Compound  Symmetry  System  Functional  Result
cubic perovskite BaNbO3  Pm-3m, no. 221  -  HSE06 hybrid DFT  density of states within about 0.4 eV of the Fermi level 0.213 states/eV per atom
cubic AgCaZn4  F-43m, no. 216  zirconium-for-calcium substitution, sublattice concentration 1/4  r2SCAN meta-GGA  density of states within about 0.4 eV of the Fermi level 0.408 states/eV per atom
trigonal In3Ni2  P-3m1, no. 164  zirconium-for-indium substitution (11-fold site), sublattice concentration 1/27  GGA-PBEsol  density of states within about 0.4 eV of the Fermi level 0.366 states/eV per atom
cubic AlFeHfPt  F-43m, no. 216  neutral hafnium on the aluminum site, 32-atom host supercell  r2SCAN meta-GGA  density of states within about 0.4 eV of the Fermi level 0.449 states/eV per atom; spin polarisation near the Fermi level 21.30 %; net spin moment of the cell 9.001 μB; largest spin moment on one atom 1.582 μB
Sc2InS  R-3m  -  GGA-PBEsol  density of states within about 0.4 eV of the Fermi level 0.499 states/eV per atom
trigonal Ge7Si2Sn3  P3m1, no. 156  bismuth-for-tin substitution (next to 1 Ge and 3 Sn), sublattice concentration 1/9  r2SCAN meta-GGA  density of states within about 0.4 eV of the Fermi level 0.202 states/eV per atom
monoclinic Al8CaNi4  C2/m, no. 12  neutral nickel vacancy, 26-atom host supercell  HSE06 hybrid DFT  density of states within about 0.4 eV of the Fermi level 0.266 states/eV per atom
Ta4GaC3  P63/mmc  -  vdW-DF-C09  density of states within about 0.4 eV of the Fermi level 0.293 states/eV per atom
tetragonal Au2Lu2Sn  P42/mnm, no. 136  -  GGA-PBEsol  density of states within about 0.4 eV of the Fermi level 0.397 states/eV per atom; shear modulus (Hill average) 45.99 GPa; Young's modulus (Hill average) 119.6 GPa; elastic constant C11 145.2 GPa; elastic constant C12 87.60 GPa; elastic constant C13 69.18 GPa
triclinic GaGe3In4Zn4  P1, no. 1  -  HSE06 hybrid DFT  density of states within about 0.4 eV of the Fermi level 0.313 states/eV per atom
trigonal SSb3Zr5  P-31m, no. 162  -  GGA-PBEsol  density of states within about 0.4 eV of the Fermi level 0.541 states/eV per atom
rhombohedral Cu3Pt5  R-3m, no. 166  palladium-for-platinum substitution (site 2 of 3), Pd doping level: 20%  HSE06 hybrid DFT  density of states within about 0.4 eV of the Fermi level 0.448 states/eV per atom
orthorhombic CHf3SiTa  Aem2, no. 39  -  MS2  density of states within about 0.4 eV of the Fermi level 0.417 states/eV per atom
tetragonal Al4Cr2Zr  I4/mmm, no. 139  -  HSE06 hybrid DFT  density of states within about 0.4 eV of the Fermi level 0.444 states/eV per atom
Nb6WCN6  P3m1  Ta substituting for Nb (site 2 of 6), 5.56% Ta  GGA-PBEsol  density of states within about 0.4 eV of the Fermi level 0.165 states/eV per atom
Y8Bi2TeS5  Immm  -  OFR2  density of states within about 0.4 eV of the Fermi level 0.419 states/eV per atom